CoMgRuTa (F-43m) (on the lattice of TaRuCoZn) was studied in r2SCAN meta-GGA, where its density of states within about 0.2 eV of the Fermi level equals 0.126 states/eV per atom, its largest spin moment on one atom equals 0.061 μB and its Drude plasma energy (mean over directions) equals 1.677 eV.
La2MnFeO6 (R-3) was studied in optB88-vdW+SOC, where its density of states within about 0.2 eV of the Fermi level equals 0.320 states/eV per atom, its largest spin moment on one atom equals 3.449 μB and its largest orbital moment on one atom, in size equals 0.055 μB.